r²SCAN run on YFeNiSi2 [I-4m2] finished: computed energy band gap = 0.00 eV
HSE06 run on Li2FeV(PO4)2 [#11] finished: computed energy band gap = 3.39 eV
HSE06 run on T2-MgAl2C2 finished: computed energy band gap = 2.49 eV
HSE06 run on Ba3(UO2)2(As2O7)(AsO4)2 [#15] finished: computed energy band gap = 4.52 eV